{"formula": "cubic K2O(111)/zinc-blende BeTe(110) heterojunction", "xc": "r²SCAN+rVV10 with HSE06 band edges", "valence band discontinuity ΔEv (positive if higher in the film) [eV]": 1.21, "conduction band discontinuity ΔEc (positive if higher in the film) [eV]": 2.05}
{"formula": "orthorhombic YF3(010)/cubic SnTe(100) heterojunction, fit 2", "xc": "r²SCAN+rVV10 with HSE06 band edges", "valence band discontinuity ΔEv (positive if higher in the film) [eV]": -6.70, "conduction band discontinuity ΔEc (positive if higher in the film) [eV]": 3.36}
{"formula": "P21/m HfS3(001) on I-42d AgGaTe2(110)", "xc": "r²SCAN+rVV10 with HSE06 band edges", "valence band discontinuity ΔEv (positive if higher in the film) [eV]": -1.36, "conduction band discontinuity ΔEc (positive if higher in the film) [eV]": -0.480}
{"formula": "trigonal BaSb2O6(11-20)/monoclinic SrGa4O7(100) heterojunction", "xc": "r²SCAN+rVV10 with HSE06 band edges", "valence band discontinuity ΔEv (positive if higher in the film) [eV]": -1.14, "conduction band discontinuity ΔEc (positive if higher in the film) [eV]": -0.645}
{"formula": "rock-salt MgO(100)/hexagonal AgCoO2(10-10) heterojunction", "xc": "r²SCAN+rVV10 with HSE06 band edges", "valence band discontinuity ΔEv (positive if higher in the film) [eV]": -0.680, "conduction band discontinuity ΔEc (positive if higher in the film) [eV]": 3.22}
{"formula": "Pnnm FeAs2(001) on I-42d CuGaS2(101)", "xc": "r²SCAN+rVV10 with HSE06 band edges", "valence band discontinuity ΔEv (positive if higher in the film) [eV]": 0.187, "conduction band discontinuity ΔEc (positive if higher in the film) [eV]": -0.673}
{"formula": "cubic ZnSe(100)/monoclinic HfSe3(001) heterojunction", "xc": "r²SCAN+rVV10 with HSE06 band edges", "valence band discontinuity ΔEv (positive if higher in the film) [eV]": 0.484, "conduction band discontinuity ΔEc (positive if higher in the film) [eV]": 2.00}
{"formula": "I4/mmm Ba4As2O(001) on P-1 CaGe2O5(10-1)", "xc": "r²SCAN+rVV10 with HSE06 band edges", "valence band discontinuity ΔEv (positive if higher in the film) [eV]": 2.83, "conduction band discontinuity ΔEc (positive if higher in the film) [eV]": -0.706}
{"formula": "P-3m1 CaMg2N2(0001) on Fm-3m NaBr(100)", "xc": "r²SCAN+rVV10 with HSE06 band edges", "valence band discontinuity ΔEv (positive if higher in the film) [eV]": 3.46, "conduction band discontinuity ΔEc (positive if higher in the film) [eV]": 1.43}
{"formula": "palmierite-type Sr3V2O8(01-12)/cubic Si(100) heterojunction, fit 2", "xc": "r²SCAN+rVV10 with HSE06 band edges", "valence band discontinuity ΔEv (positive if higher in the film) [eV]": -4.07, "conduction band discontinuity ΔEc (positive if higher in the film) [eV]": 0.0443}
{"formula": "stannite Cu2CdSnTe4(001)/zinc-blende ZnTe(100) heterojunction", "xc": "r²SCAN+rVV10 with HSE06 band edges", "valence band discontinuity ΔEv (positive if higher in the film) [eV]": -0.190, "conduction band discontinuity ΔEc (positive if higher in the film) [eV]": -1.71}
{"formula": "cubic SnTe(100)/hexagonal MoTe2(0001) heterojunction", "xc": "r²SCAN+rVV10 with HSE06 band edges", "valence band discontinuity ΔEv (positive if higher in the film) [eV]": 0.947, "conduction band discontinuity ΔEc (positive if higher in the film) [eV]": -0.00745}